crystal; symmetry; case; theory; largest paramagnetic-state d-shell local moment at long times [μB]; largest instantaneous d-shell magnetic moment [μB]; quasiparticle mass enhancement factor m*/mb
Rh3NiGa2; P-3m1; -2% uniaxial strain along [1-100]; PBEsol+DMFT; 0.572; 1.189; 1.827